First-principles data

Task: estimate the r2SCAN+rVV10 result for rhombohedral Bi₂InSe₄Cl [R3m].
Answer: magnetic moment 0.00 μB/atom

Q: What does r2SCAN+rVV10 give for β-mercury sulfide [F4̄3m]?
A: The magnetic moment is 0.00 μB/atom.

Task: estimate the DFT-PBE result for orthorhombic silver aluminum telluride [Pmc2₁].
Answer: magnetic moment 0.00 μB/atom

Q: What does DFT (r2SCAN) give for LaHg2 [P6/mmm]?
A: The magnetic moment is 0.07 μB/atom.

Q: What does r2SCAN+rVV10 give for orthorhombic Cs₂LiCl₃ [Cmcm]?
A: The magnetic moment is 0.00 μB/atom.

Task: estimate the r2SCAN+rVV10 result for orthorhombic ScThS₃ [Cmcm].
Answer: magnetic moment 0.00 μB/atom

Task: estimate the r2SCAN+rVV10 result for tetragonal RbRh₂Sb₂ [I4/mmm].
Answer: magnetic moment 0.00 μB/atom

Task: estimate the DFT (r2SCAN) result for Zr7Nb [P-6m2].
Answer: magnetic moment 0.00 μB/atom

Q: What does DFT (r2SCAN) give for cubic Ca₂CdIn [Fm3̄m]?
A: The magnetic moment is 0.00 μB/atom.

Task: estimate the DFT (r2SCAN) result for trigonal SrPb₂Bi₂ [P3̄m1].
Answer: magnetic moment 0.00 μB/atom

Task: estimate the r2SCAN+rVV10 result for NaAgAs2Te4 [C2/m].
Answer: magnetic moment 0.00 μB/atom

Q: What does r2SCAN+rVV10 give for orthorhombic Ba₃SbI₃ [Pmmm]?
A: The magnetic moment is 0.00 μB/atom.

Task: estimate the DFT (r2SCAN) result for Sr6Si2NH [I4/m].
Answer: magnetic moment 0.00 μB/atom

Q: What does DFT (r2SCAN) give for rhombohedral rubidium germanium iodide [R3c]?
A: The magnetic moment is 0.00 μB/atom.

Q: What does r2SCAN+rVV10 give for monoclinic CaPbSb₂Br₄ [P2₁/m]?
A: The magnetic moment is 0.00 μB/atom.

Q: What does hybrid DFT (HSE06) give for trigonal ZnThTeO₆ [P312]?
A: The magnetic moment is 0.00 μB/atom.